Calculated properties

| compound | symmetry | theory | result |
|---|---|---|---|
| Ag3BiCl7 | #8 | r²SCAN+rVV10 | conduction-band effective mass 20.00 mₑ |
| Sc8PdAg2 | C2/m | r2SCAN | formation enthalpy -0.25 eV per atom |
| RaSe3 | P-421m | r²SCAN+rVV10 | conduction-band effective mass 0.53 mₑ |
| ZrNb | #59 | r2SCAN | bare intraband plasma frequency ħω_p 4.57 eV; smallest principal value of unscreened ħω_p 3.66 eV; lowest plasmon energy 12.45 eV; plasmonic quality factor −ε1/ε2 at 633 nm 0.35; solar-weighted absorptance of an optically thick sample 34 %; T_vis of a 10 nm film 23 % |